{"formula": "GaMg2CuSe4", "sg": "I-42m, no. 121", "case": "temp. 300 K", "xc": "DFT (r2SCAN)", "lattice thermal conductivity within one 100 nm grain (a) [W/(m K)]": 3.2, "lattice thermal conductivity within one 100 nm grain (b) [W/(m K)]": 3.2, "lattice thermal conductivity within one 100 nm grain (c) [W/(m K)]": 2.6}
{"formula": "olivine Mn2GeS4", "case": "temp. 600 K", "xc": "DFT (r2SCAN)", "lattice thermal conductivity within one 100 nm grain (a) [W/(m K)]": 0.81, "lattice thermal conductivity within one 100 nm grain (b) [W/(m K)]": 1.1, "lattice thermal conductivity within one 100 nm grain (c) [W/(m K)]": 1.3}
{"formula": "Ba3Sc2O5S", "sg": "P4/mmm", "case": "at 300 K", "xc": "DFT (r2SCAN)", "lattice thermal conductivity within one 100 nm grain (a) [W/(m K)]": 3.5, "lattice thermal conductivity within one 100 nm grain (b) [W/(m K)]": 3.5, "lattice thermal conductivity within one 100 nm grain (c) [W/(m K)]": 1.2}
{"formula": "GaCdAsS", "sg": "R3m, no. 160", "case": "temp. 300 K", "xc": "DFT (r2SCAN)", "lattice thermal conductivity within one 100 nm grain (a) [W/(m K)]": 7.4, "lattice thermal conductivity within one 100 nm grain (b) [W/(m K)]": 7.4, "lattice thermal conductivity within one 100 nm grain (c) [W/(m K)]": 4.8}
{"formula": "CaB6O10", "sg": "P21/c", "case": "at 300 K", "xc": "DFT (r2SCAN)", "lattice thermal conductivity within one 100 nm grain (a) [W/(m K)]": 1.4, "lattice thermal conductivity within one 100 nm grain (b) [W/(m K)]": 2.3, "lattice thermal conductivity within one 100 nm grain (c) [W/(m K)]": 1.6}
{"formula": "Sr4TeSe3", "sg": "P2/c", "case": "at 600 K", "xc": "r2SCAN+rVV10", "lattice thermal conductivity within one 100 nm grain (a) [W/(m K)]": 2.4, "lattice thermal conductivity within one 100 nm grain (b) [W/(m K)]": 2.2, "lattice thermal conductivity within one 100 nm grain (c) [W/(m K)]": 2.4}
{"formula": "ZnCdO2", "sg": "Pna21, no. 33", "case": "temp. 300 K", "xc": "DFT (r2SCAN)", "lattice thermal conductivity within one 100 nm grain (a) [W/(m K)]": 4.8, "lattice thermal conductivity within one 100 nm grain (b) [W/(m K)]": 5.0, "lattice thermal conductivity within one 100 nm grain (c) [W/(m K)]": 6.0}
{"formula": "PtCuSr3O6", "sg": "C2/c, no. 15", "case": "temp. 600 K", "xc": "DFT (r2SCAN)", "lattice thermal conductivity within one 100 nm grain (a) [W/(m K)]": 2.5, "lattice thermal conductivity within one 100 nm grain (b) [W/(m K)]": 1.7, "lattice thermal conductivity within one 100 nm grain (c) [W/(m K)]": 2.6}
{"formula": "MgMn2O4", "sg": "Imma", "case": "at 600 K", "xc": "r2SCAN+U", "lattice thermal conductivity within one 100 nm grain (a) [W/(m K)]": 7.1, "lattice thermal conductivity within one 100 nm grain (b) [W/(m K)]": 5.5, "lattice thermal conductivity within one 100 nm grain (c) [W/(m K)]": 5.5}
{"formula": "Al3MnZn2S8", "sg": "R-3m, no. 166", "case": "temp. 600 K", "xc": "DFT (r2SCAN)", "remark": "metallic, and in good metals electrons carry most of the heat; the lattice part leaves out scattering by electrons, so may be too high", "lattice thermal conductivity within one 100 nm grain (a) [W/(m K)]": 3.0, "lattice thermal conductivity within one 100 nm grain (b) [W/(m K)]": 3.0, "lattice thermal conductivity within one 100 nm grain (c) [W/(m K)]": 2.9}
{"formula": "MnBa2S3", "sg": "Pnma, no. 62", "case": "temp. 600 K", "xc": "r2SCAN+rVV10", "lattice thermal conductivity within one 100 nm grain (a) [W/(m K)]": 0.90, "lattice thermal conductivity within one 100 nm grain (b) [W/(m K)]": 1.4, "lattice thermal conductivity within one 100 nm grain (c) [W/(m K)]": 0.76}
{"formula": "Na2Co(SeO4)2·2H2O", "sg": "P-1, no. 2", "case": "temp. 300 K", "xc": "r2SCAN+U", "lattice thermal conductivity within one 100 nm grain (a) [W/(m K)]": 2.1, "lattice thermal conductivity within one 100 nm grain (b) [W/(m K)]": 1.7, "lattice thermal conductivity within one 100 nm grain (c) [W/(m K)]": 1.2}
{"formula": "Ga2Mn2S5", "sg": "P-3m1, no. 164", "case": "temp. 300 K", "xc": "r2SCAN+rVV10", "lattice thermal conductivity within one 100 nm grain (a) [W/(m K)]": 4.3, "lattice thermal conductivity within one 100 nm grain (b) [W/(m K)]": 4.3, "lattice thermal conductivity within one 100 nm grain (c) [W/(m K)]": 0.54}
{"formula": "Ru2ZnO6", "sg": "P321, no. 150", "case": "temp. 600 K", "xc": "DFT (r2SCAN)", "lattice thermal conductivity within one 100 nm grain (a) [W/(m K)]": 3.6, "lattice thermal conductivity within one 100 nm grain (b) [W/(m K)]": 3.6, "lattice thermal conductivity within one 100 nm grain (c) [W/(m K)]": 4.3}
{"formula": "VSc2CaO6", "sg": "P1, no. 1", "case": "temp. 300 K", "xc": "r2SCAN+U", "lattice thermal conductivity within one 100 nm grain (a) [W/(m K)]": 4.1, "lattice thermal conductivity within one 100 nm grain (b) [W/(m K)]": 4.0, "lattice thermal conductivity within one 100 nm grain (c) [W/(m K)]": 3.9}
{"formula": "VMg2CaF8", "sg": "Cmmm, no. 65", "case": "temp. 300 K", "xc": "r2SCAN+U", "lattice thermal conductivity within one 100 nm grain (a) [W/(m K)]": 7.4, "lattice thermal conductivity within one 100 nm grain (b) [W/(m K)]": 6.2, "lattice thermal conductivity within one 100 nm grain (c) [W/(m K)]": 9.3}
{"formula": "CsK2AuO2", "sg": "Pnma", "case": "at 300 K", "xc": "DFT (r2SCAN)", "lattice thermal conductivity within one 100 nm grain (a) [W/(m K)]": 0.77, "lattice thermal conductivity within one 100 nm grain (b) [W/(m K)]": 0.75, "lattice thermal conductivity within one 100 nm grain (c) [W/(m K)]": 0.75}
{"formula": "PdGaF6", "sg": "P-1", "case": "at 600 K", "xc": "DFT (r2SCAN)", "lattice thermal conductivity within one 100 nm grain (a) [W/(m K)]": 3.8, "lattice thermal conductivity within one 100 nm grain (b) [W/(m K)]": 3.2, "lattice thermal conductivity within one 100 nm grain (c) [W/(m K)]": 4.7}
{"formula": "InSe3", "sg": "P1", "case": "at 300 K", "xc": "r2SCAN+rVV10", "lattice thermal conductivity within one 100 nm grain (a) [W/(m K)]": 1.7, "lattice thermal conductivity within one 100 nm grain (b) [W/(m K)]": 0.53, "lattice thermal conductivity within one 100 nm grain (c) [W/(m K)]": 0.78}
{"formula": "Ni2Ra2RbF9", "sg": "R3m, no. 160", "case": "temp. 300 K", "xc": "r2SCAN+U", "lattice thermal conductivity within one 100 nm grain (a) [W/(m K)]": 1.2, "lattice thermal conductivity within one 100 nm grain (b) [W/(m K)]": 1.2, "lattice thermal conductivity within one 100 nm grain (c) [W/(m K)]": 0.90}
{"formula": "ZnMgS2", "sg": "P-4m2, no. 115", "case": "temp. 600 K", "xc": "DFT (r2SCAN)", "lattice thermal conductivity within one 100 nm grain (a) [W/(m K)]": 5.6, "lattice thermal conductivity within one 100 nm grain (b) [W/(m K)]": 5.6, "lattice thermal conductivity within one 100 nm grain (c) [W/(m K)]": 3.5}
{"formula": "NiIn2SnO6", "sg": "R3", "case": "at 300 K", "xc": "r2SCAN+U", "lattice thermal conductivity within one 100 nm grain (a) [W/(m K)]": 5.9, "lattice thermal conductivity within one 100 nm grain (b) [W/(m K)]": 5.9, "lattice thermal conductivity within one 100 nm grain (c) [W/(m K)]": 5.5}
{"formula": "MnPtTeO6", "sg": "P-31c", "case": "at 600 K", "xc": "r2SCAN+U", "lattice thermal conductivity within one 100 nm grain (a) [W/(m K)]": 5.5, "lattice thermal conductivity within one 100 nm grain (b) [W/(m K)]": 5.5, "lattice thermal conductivity within one 100 nm grain (c) [W/(m K)]": 2.1}
{"formula": "CrAlBiO6", "sg": "P42nm, no. 102", "case": "temp. 300 K", "xc": "DFT (r2SCAN)", "lattice thermal conductivity within one 100 nm grain (a) [W/(m K)]": 6.2, "lattice thermal conductivity within one 100 nm grain (b) [W/(m K)]": 6.2, "lattice thermal conductivity within one 100 nm grain (c) [W/(m K)]": 5.0}
{"formula": "SbO(AsO4)", "sg": "P212121", "case": "at 600 K", "xc": "DFT (r2SCAN)", "lattice thermal conductivity within one 100 nm grain (a) [W/(m K)]": 3.3, "lattice thermal conductivity within one 100 nm grain (b) [W/(m K)]": 1.5, "lattice thermal conductivity within one 100 nm grain (c) [W/(m K)]": 1.9}
{"formula": "cupric oxide", "sg": "P42/mmc, no. 131", "case": "temp. 300 K", "xc": "DFT (r2SCAN)", "lattice thermal conductivity within one 100 nm grain (a) [W/(m K)]": 33, "lattice thermal conductivity within one 100 nm grain (b) [W/(m K)]": 33, "lattice thermal conductivity within one 100 nm grain (c) [W/(m K)]": 20}
{"formula": "potassium yttrium polyphosphate", "sg": "C2/c, no. 15", "case": "temp. 600 K", "xc": "DFT (r2SCAN)", "lattice thermal conductivity within one 100 nm grain (a) [W/(m K)]": 1.1, "lattice thermal conductivity within one 100 nm grain (b) [W/(m K)]": 1.0, "lattice thermal conductivity within one 100 nm grain (c) [W/(m K)]": 0.97}
{"formula": "Sn2Ni2BaO7", "sg": "I4/mmm, no. 139", "case": "temp. 600 K", "xc": "r2SCAN+U", "lattice thermal conductivity within one 100 nm grain (a) [W/(m K)]": 3.1, "lattice thermal conductivity within one 100 nm grain (b) [W/(m K)]": 3.1, "lattice thermal conductivity within one 100 nm grain (c) [W/(m K)]": 1.9}
{"formula": "SnBSe3", "sg": "P1, no. 1", "case": "temp. 300 K", "xc": "r2SCAN+rVV10", "lattice thermal conductivity within one 100 nm grain (a) [W/(m K)]": 1.1, "lattice thermal conductivity within one 100 nm grain (b) [W/(m K)]": 0.67, "lattice thermal conductivity within one 100 nm grain (c) [W/(m K)]": 0.71}
{"formula": "ZnB2O4", "sg": "C2/c", "case": "at 600 K", "xc": "DFT (r2SCAN)", "lattice thermal conductivity within one 100 nm grain (a) [W/(m K)]": 3.1, "lattice thermal conductivity within one 100 nm grain (b) [W/(m K)]": 4.7, "lattice thermal conductivity within one 100 nm grain (c) [W/(m K)]": 7.4}
{"formula": "iron orthosilicate olivine", "case": "temp. 600 K", "xc": "r2SCAN+U", "lattice thermal conductivity within one 100 nm grain (a) [W/(m K)]": 1.3, "lattice thermal conductivity within one 100 nm grain (b) [W/(m K)]": 2.8, "lattice thermal conductivity within one 100 nm grain (c) [W/(m K)]": 2.4}
{"formula": "Al4CdO7", "sg": "C2/c, no. 15", "case": "temp. 600 K", "xc": "DFT (r2SCAN)", "lattice thermal conductivity within one 100 nm grain (a) [W/(m K)]": 3.2, "lattice thermal conductivity within one 100 nm grain (b) [W/(m K)]": 2.8, "lattice thermal conductivity within one 100 nm grain (c) [W/(m K)]": 4.5}